Calculated properties

[r2SCAN with HSE06 band edges] SrSc2Se4O12 (space group P-1), samarium substituting for strontium, in the growth that favours it most: energy of formation for net charge +1 with the electron chemical potential at the VBM = -1.39 eV, energy of formation for net charge 0 with the electron chemical potential at the VBM = 2.28 eV, energy of formation for net charge -1 with the electron chemical potential at the VBM = 5.17 eV, energy of formation for net charge -2 with the electron chemical potential at the VBM = 9.17 eV, energy of formation for net charge -3 with the electron chemical potential at the VBM = 12.96 eV
[r2SCAN] La4ZnGa3 (space group I4/mmm), (114) surface, ending in La4ZnGa3 over La4ZnGa3: tensile surface stress τ averaged over in-plane directions = 1.3 N/m